Calculated properties

* OH-terminated amorphous HfO2 (6.7 OH nm⁻²), reaction [C6H6N]* + Hf(NO3)4 → NO3* + [C6H6N]Hf(NO3)3 at a full inhibitor layer of aniline (bound by aniline + OH* → C6H6N* + H2O; 4.2 per nm²), 1.19 nm² surface unit cell: rev-vdW-DF2//r2SCAN+rVV10 (remark: not checked against measurements; one patch of a glass that a learned potential made) reaction energy (from the separated reactants to the adsorbed products) -0.68 eV, reaction energy (from the separated reactants to the separated products) 0.79 eV